Computed values

compound & space group & case & method & remark & γ_surf [J m-2] \\
\hline
Cu3Ni2Co2 & R-3m, No. 166 & (0001) face, 14.3 Å thin film & EAM (force field) & - & 1.78 \\
V2Se3 & Cm & (010) surface, 15.5 Å film & r2SCAN meta-GGA & doubtful: the reference from which the result counts may be unsound & -0.59 \\